At the DFT (r2SCAN) level, GaRh3Y4 (Pmm2, orthorhombic) shows an interband ε2 (0.5 eV) of 83, an interband ε2 (0.75 eV) of 51, an interband ε2 (1 eV) of 40, an interband ε2 (1.25 eV) of 38, an interband ε2 (1.5 eV) of 30 and an interband ε2 (2 eV) of 18.

According to DFT (r2SCAN), Zn2Y2Ca (P4/mbm, tetragonal) has an interband ε2 (3 eV) of 4.2 and an interband ε2 (5 eV) of 5.8.